With HSE06 on r²SCAN+rVV10 geometries, we obtain for In+Ta co-substituted Hf0.5Zr0.5O2 with the tetragonal P42/nmc structure (cation-site fractions: 12.5% In, 12.5% Ta) (fully relaxed, single Hf12Zr12In4Ta4O64 SQS) (remark: not checked against measurements) a computed E_gap (counting any defect levels) of 5.35 eV.

Calculations on single-layer PtS2 stacked on single-layer GaS in the parallel AbbA CaB arrangement (stacking listed bottom to top, anions in uppercase, layers strained to a common in-plane lattice constant) with HSE06 on r²SCAN+rVV10 geometries (remark: not checked against measurements) yield a computed E_gap of 2.20 eV.

With DFT-r2SCAN, we obtain for antipolar orthorhombic (Pbca) Hf0.5Zr0.5O2 with Y on 6.25% of the cation sites, compensating vacancies on 1.56% of the O sites and uncompensated vacancies on 1.56% of the O sites (stress-free, one quasi-random Hf15Zr15Y2O62 cell) (remark: not checked against measurements) a computed E_gap (counting any defect levels) of 1.46 eV.

Calculations on ZrO2 in the tetragonal P42/nmc structure with Tm replacing 18.8% of the cations, charge-balanced by vacancies on 4.69% of the O sites (fully relaxed, single Zr26Tm6O61 SQS) with DFT-r2SCAN (remark: not checked against measurements; the tetragonal cell is distorted, and is tetragonal only on average; nearer to cubic than to tetragonal; 4f levels left out) yield a computed E_gap (counting any defect levels) of 4.29 eV.

With DFT-r2SCAN, we obtain for monoclinic ZrO2, space group P21/c, doped with magnesium (6.25% of cation sites) and containing 3.12% compensating oxygen vacancies (in-plane lattice fixed to the polar phase's (001) plane at 0% biaxial strain, most stable orientation of this phase, one Zr30Mg2O62 special quasirandom structure) (remark: not checked against measurements) a computed E_gap (counting any defect levels) of 4.10 eV.

Calculations on perovskite-type SrZrO3 ((001) epilayer with -1% biaxial strain, sp. gr. P21/m) with r²SCAN+rVV10 (remark: not checked against measurements) yield a computed E_gap of 4.32 eV.

Calculations on antipolar o-ZrO2 (Pbca) with Si substituted at 6.25% of the cation sites (in-plane lattice fixed to the polar phase's (111) plane at 0% biaxial strain, most stable orientation of this phase, one Zr30Si2O64 special quasirandom structure) with HSE06 on r²SCAN+rVV10 geometries (remark: not checked against measurements) yield a computed E_gap (counting any defect levels) of 5.10 eV.

With DFT (LDA), we obtain for rock salt ZnO with Be on 8.33% of the cation sites (stress-free, one quasi-random Zn44Be4O48 cell) (remark: the same calculation in HSE06 missed its lab check) a computed E_gap (counting any defect levels) of 1.27 eV.

Calculations on wurtzite GaN with Sc on 25% of the cation sites ((0001) film at +3% biaxial strain, one quasi-random Ga36Sc12N48 cell) with DFT-PBEsol (remark: the same calculation in HSE06 missed its lab check) yield a computed E_gap (counting any defect levels) of 1.93 eV.

With HSE06 on r²SCAN+rVV10 geometries, we obtain for Zn and Ti co-doped wurtzite AlN (12.5% and 12.5% of cation sites, respectively) (unstressed, one Al36Zn6Ti6N48 SQS, uniform polarity inversion across the flat-layer hexagonal state) a computed E_gap (at the transition state) of 1.74 eV.

With DFT (LDA), we obtain for Mg-Ti co-doped h-BN-like AlN (8.33% Mg, 8.33% Ti of cation sites), constrained to be planar (fully relaxed, single Al40Mg4Ti4N48 SQS) (remark: the same calculation in HSE06 missed its lab check) a computed E_gap (counting any defect levels) of 1.25 eV.

With HSE06 on r²SCAN+rVV10 geometries, we obtain for polar orthorhombic Hf0.5Zr0.5O2 whose cation sites are 6.25% Y and 6.25% Sc, with 3.12% of the O sites vacant to compensate (stress-free, single Hf14Zr14Y2Sc2O62 special quasirandom structure, collective polarization reversal through the Pbcm intermediate with oxygen crossing the cation planes) (remark: the polar phase is strongly distorted) a computed E_gap (at the transition state) of 5.13 eV.

With RPBE//rev-vdW-DF2, we obtain for rutile ZnF2 (remark: on a k-mesh that can miss the band edges) a computed E_gap of 3.76 eV. In experiments on it, the band gap is 7.0 eV.

With DFT (LDA), we obtain for polar orthorhombic (Pca21) ZrO2 with Ga on 6.25% of the cation sites and compensating vacancies on 1.56% of the O sites ((111) film at +2% biaxial strain, one quasi-random Zr30Ga2O63 cell) (remark: not checked against measurements) a computed E_gap (counting any defect levels) of 3.53 eV.

Calculations on ZrO2 in the tetragonal P42/nmc structure with In replacing 12.5% of the cations, charge-balanced by vacancies on 3.12% of the O sites (fully relaxed, single Zr28In4O62 SQS) with r²SCAN+rVV10 (remark: not checked against measurements) yield a computed E_gap (counting any defect levels) of 3.81 eV.

Calculations on the Ruddlesden-Popper form of Ba2TiO4 ((001) epilayer with -2% biaxial strain, sp. gr. I4/mmm) with DFT (LDA) (remark: not checked against measurements) yield a computed E_gap of 1.83 eV.

With DD-PBE0 on r²SCAN+rVV10 geometries, we obtain for rock-salt-structured MgO with Mg-site Be substitution (4 in 16 f.u.) (model: one quasi-random cell, film orientation: (001), biaxial strain: -2%, space group: P1) (remark: not checked against measurements) a computed E_gap of 8.08 eV.

Calculations on Y-doped wurtzite Al0.75Sc0.25N with Y on 16.7% of cation sites ((0001)-oriented film at -3% biaxial strain, single Al28Sc12Y8N48 special quasirandom structure) with DFT (LDA) (remark: the same calculation in HSE06 missed its lab check) yield a computed E_gap (counting any defect levels) of 2.98 eV.

Calculations on polar o-phase ZrO2:Ce (12.5% of cations) with the Ce atoms clustered on neighbouring sites (no applied stress or strain, modeled with a Zr28Ce4O64 cell) with HSE06 on r²SCAN+rVV10 geometries (remark: not checked against measurements) yield a computed E_gap (counting any defect levels) of 3.87 eV.

Calculations on ZrO2, tetragonal, S.G. P42/nmc, 6.25% of cation sites occupied by Ce (in-plane lattice fixed to the polar phase's (111) plane at +2% biaxial strain, most stable orientation of this phase, one Zr30Ce2O64 special quasirandom structure) with HSE06 on r²SCAN+rVV10 geometries (remark: not checked against measurements; the tetragonal cell is distorted, and is tetragonal only on average) yield a computed E_gap (counting any defect levels) of 4.02 eV.

Calculations on polar orthorhombic (Pca21) Hf0.5Zr0.5O2 with Ga on 6.25% of the cation sites and compensating vacancies on 1.56% of the O sites (clamped to the polar phase's (001) plane at +1% biaxial strain, in its own lowest orientation, one quasi-random Hf15Zr15Ga2O63 cell) with HSE06 on r²SCAN+rVV10 geometries (remark: not checked against measurements) yield a computed E_gap (counting any defect levels) of 5.10 eV.

Calculations on antipolar orthorhombic (Pbca) ZrO2 doped with 18.8 cat.% Y, charge-compensated by oxygen vacancies on 4.69% of the O sites (fully relaxed, single Zr26Y6O61 SQS) with DFT-r2SCAN (remark: not checked against measurements; the antipolar phase is strongly distorted; a more distorted form of the stress-free antipolar phase is lower) yield a computed E_gap (counting any defect levels) of 3.96 eV.

Calculations on Mg and Mo co-doped wurtzite AlN (6.25% and 2.08% of cation sites, respectively) (fully relaxed, single Al44Mg3MoN48 SQS) with DFT (LDA) (remark: the same calculation in HSE06 missed its lab check) yield a computed E_gap (counting any defect levels) of 1.26 eV.

Calculations on P42/nmc-phase ZrO2 with 3.12% La and 3.12% Al cation substitution, compensated by vacancies on 1.56% of the O sites (fully relaxed, single Zr30LaAlO63 SQS) with HSE06 on r²SCAN+rVV10 geometries (remark: not checked against measurements) yield a computed E_gap (counting any defect levels) of 5.57 eV.

With r²SCAN+rVV10, we obtain for ZrO2:Sc (Pca2₁, 18.8% cation-site substitution, 4.69% of O sites vacant for charge balance) (fully relaxed, single Zr26Sc6O61 SQS) (remark: not checked against measurements; a more distorted form of the stress-free polar phase is lower) a computed E_gap (counting any defect levels) of 3.86 eV.

Calculations on polar orthorhombic (Pca21) HfO2 with Ca on 9.38% of the cation sites and compensating vacancies on 4.69% of the O sites (stress-free, one quasi-random Hf29Ca3O61 cell) with DFT-HSE06 (remark: not checked against measurements; the polar phase is strongly distorted; a more distorted form of the stress-free polar phase is lower) yield a computed E_gap (counting any defect levels) of 5.58 eV.

With DD-PBE0 on r²SCAN+rVV10 geometries, we obtain for perovskite CaTiO3 with 7 Zr for Ti in 8 formula units (one quasi-random cell, stress-free, space group P-1) (remark: not checked against measurements) a computed E_gap of 5.26 eV.

With HSE06 on r²SCAN+rVV10 geometries, we obtain for a 5-layer stack of WSe2 in AbA BcB CaC BcB AbA stacking (bottom-up stacking notation, uppercase anions) (remark: not checked against measurements) a computed E_gap of 1.64 eV.

Calculations on monoclinic (P21/c) HfO2 with Ca on 3.12% of the cation sites and compensating vacancies on 1.56% of the O sites (clamped to the polar phase's (111) plane at +1% biaxial strain, in its own lowest orientation, one quasi-random Hf31CaO63 cell) with HSE06 on r²SCAN+rVV10 geometries (remark: not checked against measurements) yield a computed E_gap (counting any defect levels) of 5.24 eV.

Calculations on Pca21-phase Hf0.5Zr0.5O2 with germanium on 6.25% of its cation sites and charge-uncompensated vacancies on 3.12% of its O sites (fully relaxed, single Hf15Zr15Ge2O62 SQS) with HSE06 on r²SCAN+rVV10 geometries (remark: not checked against measurements) yield a computed E_gap (counting any defect levels) of 3.68 eV.

With HSE06 on r²SCAN+rVV10 geometries, we obtain for an anatase cell of 8 TiO2 units in which strontium replaces 1 of the titanium atoms and 1 oxygen atom is missing (lowest-energy configuration found, zero stress, space group P1) (remark: not checked against measurements; the anatase cell is probably only metastable; the anatase cell is partly reconstructed) a computed E_gap of 4.14 eV.

With DFT-PBEsol, we obtain for Ca- and Mo-codoped o-HfO2 (Pca2₁), Ca at 6.25% and Mo at 6.25% of the cation sublattice (fully relaxed, single Hf28Ca2Mo2O64 SQS) (remark: not checked against measurements) a computed E_gap (counting any defect levels) of 1.87 eV.